Computed values

Rh2MnSi (Fm-3m) by r²SCAN => elastic modulus (E) 211 GPa, elastic anisotropy index Aᵁ 0.63